Compound; Functional; E_coh per atom [eV atom⁻¹]
zinc blende GeC; AFQMC; 5.463
cubic CaSiO3 perovskite; AFQMC; 6.089